First-principles data

Ta on free-standing 1L h-BN with an H-passivated single-ring hexavacancy, one H on each of its 6 edge atoms by r2SCAN+rVV10 (remark: not checked against measurements; a trap on the path costs more to leave; leaving the opening costs more) => ΔE‡ for passage through the sheet, relative to the landing site 0.08 eV
isolated neutral Ca–Sn diatomic system, best candidate found for the electronic ground state by scalar-relativistic r2SCAN => highest occupied one-electron energy level at an internuclear separation of 0.6 Å -3.82 eV, highest occupied one-electron energy level at an internuclear separation of 0.7 Å -3.77 eV, highest occupied one-electron energy level at an internuclear separation of 0.8 Å -3.11 eV, highest occupied one-electron energy level at an internuclear separation of 0.9 Å -2.59 eV, highest occupied one-electron energy level at an internuclear separation of 1 Å -3.56 eV, highest occupied one-electron energy level at an internuclear separation of 1.1 Å -3.53 eV